DFT results

Task: estimate the revPBE result for TlGaBi2 in P4/mmm.
Answer: mean density of states in a window of roughly ±0.2 eV centred on EF 0.498 states/eV per atom

Q: What does DFT-PBE give for Ge3Si3N8 in R3 (+1.5% biaxial strain in the (0001) plane)?
A: The strain energy Es is 7.289 meV atom⁻¹ and the average in-plane stress (tensile positive) is 7.212 GPa.

Task: estimate the PET-OMAD-S (machine-learned potential) result for GaN5Sc4 in R-3m, no. 166.
Answer: lowest optical-branch frequency at the BZ center (negative for an imaginary mode) 97.98 cm⁻¹

Task: estimate the DFT-PBE result for Ge-II.
Answer: calculated density 6.262 g/cm^3, average nearest-neighbor distance ⟨dNN⟩ 2.700 Å, unit-cell edge length a 5.209 Å, cell parameter along the c axis 2.839 Å and shortest Ge–X distance (X any atom) 2.700 Å
In the lab, Ge (cubic, Fd-3m) shows a density of 5.323 g/cm³ (298 K).